Calculated properties

crystal & space group & system & method & workfunction [eV] \\
\hline
Nb5S2 & I4/mmm, #139 & (110) facet, 9.5 Å film & BLYP & 3.53 \\
LaSc2Al3 & P4/mmm, #123 & (110) facet, 7.3 Å film & DFT-PBEsol & 3.62 \\
La3Y2Au3 & Immm & (001) surface, 10.9 Å film & DFT-PBEsol & 2.93 \\
Pd7Cu4Ga & P-3m1 & (10-10) surface, 11.0 Å film & DFT-PBEsol & 4.87 \\
TiMoSe4 & C2/m, #12 & two-dimensional structure, 2 layers & rev-vdW-DF2 & 5.83 \\
HfPt2Si2 & I4/mmm, #139 & (100) facet, 7.9 Å film & TASK & 4.54 \\
MgTi4InN2 & P-6m2 & (11-20) surface, 4.6 Å film & DFT-HSE06 & 3.53 \\
rock-salt RuH & - & (110) facet, 9.8 Å film & BLYP & 4.21 \\